Simulation summary

Compound  Space group  Theory  Result
CrAmTeO6  P-31c  r²SCAN+U  highest spin moment in any atom-centred sphere 5.49 Bohr magnetons; energy change from the most favourable altermagnetic order to the most favourable competing order -85 meV per magnetic atom
monoclinic cobalt chromium oxide (Co5Cr3O16)  Cm  r²SCAN+U  Bader partial charge averaged over Co sites 1.62 e; Bader partial charge averaged over Cr sites 2.11 e; Bader partial charge averaged over O sites -0.90 e